DFT results

With SCAN+rVV10, we obtain for AgAu<sub>2</sub>CuCs<sub>4</sub> in Pmm2 (remark: doubtful: it includes the strain energy of another functional's geometry) an energy of mixing ΔE<sub>mix</sub> (reference states: Cs<sub>4</sub>Au<sub>3</sub>Ag and Cs<sub>4</sub>Cu<sub>3</sub>Ag, both in space group Pmm2) of -17.30 meV per atom.
With DFT (LDA), we obtain for Al<sub>2</sub>InScO<sub>6</sub> in P-3m1 a calculated minimum vertical band gap of 3.164 eV.
With DFT (r2SCAN), we obtain for AuLa<sub>2</sub>Si in Amm2 a DOS within ~0.2 eV of E<sub>F</sub> of 0.752 states/eV per atom, an avg. Fermi velocity v<sub>F</sub> of 2.717 10⁵ m/s, a Drude plasma energy ħω_p averaged over directions of 2.722 eV and a direction-averaged ρλ of 21.83 10⁻¹⁶ Ω m².
Calculations on Ga<sub>3</sub>AlAg<sub>6</sub>Ba<sub>2</sub> in P-6m2 with DFT (PBEsol) yield a V/N of 21 Å³/atom.